triclinic AlPOSe₃ (space group P1) was studied in MACE-MPA-0+D3(BJ) (machine-learned potential), where its formation energy from the elements equals -0.87 eV per atom. Within HISS+SOC, cubic AuCaSrSb (space group F-43m) is found to have a theoretical VBM–CBM gap of 0.53 eV.